First-principles data

Task: estimate the r2SCAN result for GdHg3 (space group P63/mmc).
Answer: electric field gradient Vzz at Hg -12.9 ×10²¹ V/m² and electric field gradient asymmetry η at the mercury nucleus 0.97

Q: What does r2SCAN give for Na2YOsO6 (space group P21/c)?
A: The electric field gradient Vzz at Os is -4.03 ×10²¹ V/m², the electric field gradient asymmetry η at the osmium nucleus is 0.49, the unsigned quadrupole coupling constant (QCC) of Os is 83.9 MHz and the highest ν_NQR(Os) is 43.6 MHz.

Q: What does r2SCAN give for Ba8PdAu2In (space group P2/m)?
A: The electric field gradient Vzz at Au is -2.91 ×10²¹ V/m² and the electric field gradient asymmetry η at the gold nucleus is 0.91.

Q: What does r2SCAN give for CrPt4CuGa2 (space group P4/mmm)?
A: The electric field gradient Vzz at Pt is 12.9 ×10²¹ V/m² and the electric field gradient asymmetry η at the platinum nucleus is 0.20.

Q: What does r2SCAN give for Y2Cr2C3 (space group C2/m)?
A: The electric field gradient Vzz at Y is 6.95 ×10²¹ V/m², the electric field gradient asymmetry η at the yttrium nucleus is 0.44, the electric field gradient Vzz at Cr is -6.39 ×10²¹ V/m², the electric field gradient asymmetry η at the chromium nucleus is 0.13, the unsigned quadrupole coupling constant (QCC) of Cr is 23.2 MHz and the highest ν_NQR(Cr) is 11.6 MHz.

Q: What does r2SCAN give for Sr4IrAu (space group P4/mmm)?
A: The electric field gradient Vzz at Ir is -0.98 ×10²¹ V/m² and the electric field gradient asymmetry η at the iridium nucleus is 0.00.

Task: estimate the r2SCAN result for CaPtAuIn2 (space group P4/nmm).
Answer: electric field gradient Vzz at Pt -5.81 ×10²¹ V/m² and electric field gradient asymmetry η at the platinum nucleus 0.00

Task: estimate the r2SCAN result for NaAg2IrCl6 (space group R-3).
Answer: electric field gradient Vzz at Ir -0.63 ×10²¹ V/m², electric field gradient asymmetry η at the iridium nucleus 0.00, unsigned quadrupole coupling constant (QCC) of Ir 12.3 MHz and highest ν_NQR(Ir) 6.17 MHz

Task: estimate the r2SCAN result for Ca2Cu4AuGe3 (space group P-4m2).
Answer: electric field gradient Vzz at Au 15.2 ×10²¹ V/m² and electric field gradient asymmetry η at the gold nucleus 0.00

Task: estimate the r2SCAN result for IrAuSn4 (space group P4/mmm).
Answer: electric field gradient Vzz at Ir 3.02 ×10²¹ V/m², electric field gradient asymmetry η at the iridium nucleus 0.00, unsigned quadrupole coupling constant (QCC) of Ir 59.6 MHz, highest ν_NQR(Ir) 29.8 MHz, electric field gradient Vzz at Au -2.22 ×10²¹ V/m² and electric field gradient asymmetry η at the gold nucleus 0.00

Task: estimate the r2SCAN result for YRu2IrB (space group P4/mmm).
Answer: electric field gradient Vzz at Ir -24.5 ×10²¹ V/m², electric field gradient asymmetry η at the iridium nucleus 0.00, unsigned quadrupole coupling constant (QCC) of Ir 483 MHz, highest ν_NQR(Ir) 242 MHz and electric field gradient Vzz at B -0.13 ×10²¹ V/m²

Task: estimate the r2SCAN result for La5Pt2Sn (space group I4/mcm).
Answer: electric field gradient Vzz at Pt -8.28 ×10²¹ V/m² and electric field gradient asymmetry η at the platinum nucleus 0.67

Task: estimate the r2SCAN result for Ti3Au2Zn4 (space group C2/m).
Answer: electric field gradient Vzz at Au 21.1 ×10²¹ V/m², electric field gradient asymmetry η at the gold nucleus 0.11, unsigned quadrupole coupling constant (QCC) of Au 279 MHz and highest ν_NQR(Au) 140 MHz

Q: What does r2SCAN give for La2IrZnIn (space group P21/m)?
A: The electric field gradient Vzz at Ir is 27.7 ×10²¹ V/m², the electric field gradient asymmetry η at the iridium nucleus is 0.85, the unsigned quadrupole coupling constant (QCC) of Ir is 547 MHz and the highest ν_NQR(Ir) is 304 MHz.

Q: What does r2SCAN give for La6CoIr2Au (space group R3)?
A: The electric field gradient Vzz at Au is -9.96 ×10²¹ V/m² and the electric field gradient asymmetry η at the gold nucleus is 0.00.

Q: What does r2SCAN give for La2ZrTiIr2 (space group Ibam)?
A: The electric field gradient Vzz at Ir is 11.6 ×10²¹ V/m², the electric field gradient asymmetry η at the iridium nucleus is 0.69, the unsigned quadrupole coupling constant (QCC) of Ir is 229 MHz and the highest ν_NQR(Ir) is 123 MHz.

Q: What does r2SCAN give for Pd3PtCu2 (space group Cmmm)?
A: The electric field gradient Vzz at Pt is -4.15 ×10²¹ V/m² and the electric field gradient asymmetry η at the platinum nucleus is 0.74.

Q: What does r2SCAN give for CsHgF4 (space group C2/c)?
A: The electric field gradient Vzz at Hg is 15.5 ×10²¹ V/m² and the electric field gradient asymmetry η at the mercury nucleus is 0.74.

Q: What does r2SCAN give for Zr2CoPt (space group Amm2)?
A: The electric field gradient Vzz at Pt is 28.6 ×10²¹ V/m² and the electric field gradient asymmetry η at the platinum nucleus is 0.22.

Q: What does r2SCAN give for Y3IrPd2Sn3 (space group P-62m)?
A: The electric field gradient Vzz at Y is -0.52 ×10²¹ V/m², the electric field gradient Vzz at Ir is 5.55 ×10²¹ V/m², the electric field gradient asymmetry η at the iridium nucleus is 0.00, the unsigned quadrupole coupling constant (QCC) of Ir is 109 MHz and the highest ν_NQR(Ir) is 54.7 MHz.

Task: estimate the r2SCAN+rVV10 result for Cs3AuPo (space group P63/m).
Answer: electric field gradient Vzz at Au -53.5 ×10²¹ V/m² and electric field gradient asymmetry η at the gold nucleus 0.00

Q: What does r2SCAN give for VIrP (space group Pnma)?
A: The electric field gradient Vzz at Ir is -5.69 ×10²¹ V/m² and the electric field gradient asymmetry η at the iridium nucleus is 0.41.

Q: What does r2SCAN give for Pd2CuAu2 (space group C2/m)?
A: The electric field gradient Vzz at Au is 2.14 ×10²¹ V/m², the electric field gradient asymmetry η at the gold nucleus is 0.05, the unsigned quadrupole coupling constant (QCC) of Au is 28.3 MHz and the highest ν_NQR(Au) is 14.1 MHz.

Q: What does r2SCAN give for HfRuPtAl (space group I-4m2)?
A: The electric field gradient Vzz at Hf is -0.90 ×10²¹ V/m², the unsigned quadrupole coupling constant (QCC) of Hf is 73.5 MHz, the highest ν_NQR(Hf) is 15.8 MHz and the electric field gradient Vzz at Ru is 2.23 ×10²¹ V/m².

Q: What does r2SCAN give for Cs4Au2Te (space group I-42d)?
A: The electric field gradient Vzz at Au is 1.78 ×10²¹ V/m² and the electric field gradient asymmetry η at the gold nucleus is 0.88.

Task: estimate the r2SCAN result for Sr4IrZn3 (space group Pmm2).
Answer: electric field gradient Vzz at Ir 12.6 ×10²¹ V/m², electric field gradient asymmetry η at the iridium nucleus 0.81, unsigned quadrupole coupling constant (QCC) of Ir 249 MHz and highest ν_NQR(Ir) 137 MHz

Q: What does r2SCAN+rVV10 give for HgCdTe2 (space group Pmn21)?
A: The electric field gradient Vzz at Hg is 0.23 ×10²¹ V/m², the electric field gradient asymmetry η at the mercury nucleus is 0.73, the unsigned quadrupole coupling constant (QCC) of Hg is 2.11 MHz and the highest ν_NQR(Hg) is 1.15 MHz.

Task: estimate the r2SCAN result for SrRhPtGa2 (space group I-4m2).
Answer: electric field gradient Vzz at Rh 1.03 ×10²¹ V/m²

Q: What does r2SCAN+rVV10 give for Ni3PtTe8 (space group C2/m)?
A: The electric field gradient Vzz at Pt is 6.60 ×10²¹ V/m² and the electric field gradient asymmetry η at the platinum nucleus is 0.07.

Q: What does r2SCAN+rVV10 give for Au2RuF8 (space group P-1)?
A: The electric field gradient Vzz at Au is -10.4 ×10²¹ V/m², the electric field gradient asymmetry η at the gold nucleus is 0.54, the unsigned quadrupole coupling constant (QCC) of Au is 137 MHz and the highest ν_NQR(Au) is 72.0 MHz.

Q: What does r2SCAN+rVV10 give for Sr2Ga (space group C2/m)?
A: The electric field gradient Vzz at Ga is 3.06 ×10²¹ V/m², the electric field gradient asymmetry η at the gallium nucleus is 0.27, the unsigned quadrupole coupling constant (QCC) of Ga is 12.6 MHz and the highest ν_NQR(Ga) is 6.40 MHz.

Q: What does r2SCAN+rVV10 give for C20H12Cl2HgN2 (space group P2/c)?
A: The electric field gradient Vzz at Hg is -31.4 ×10²¹ V/m² and the electric field gradient asymmetry η at the mercury nucleus is 0.30.